Calculated properties

ordered Sc<sub>0.25</sub>In<sub>0.5</sub>Al<sub>0.25</sub>N (Amm2, No. 38), 8 GPa | r2SCAN meta-GGA | longest distance from Sc to its first shell of neighbours 2.078 Å | change in volume -4.612 %
K3Sc3Se2STe3 (Cm), +0.8% uniaxial strain along [100] | r2SCAN meta-GGA | longest distance from Sc to its first shell of neighbours 2.970 Å | mean transverse strain -0.197 %
magnesium scandium hafnium nitride MgSc<sub>2</sub>HfN<sub>4</sub> (P2/m, No. 10), +3% strain applied along the [100] axis | r2SCAN meta-GGA | longest distance from Sc to its first shell of neighbours 2.320 Å | mean transverse strain -0.513 %
scandium copper oxide Sc<sub>3</sub>CuO<sub>6</sub> (P-1, No. 2), +1.5% equibiaxial strain in (010) | r2SCAN meta-GGA | longest distance from Sc to its first shell of neighbours 2.330 Å | strain normal to the (010) plane -0.782 %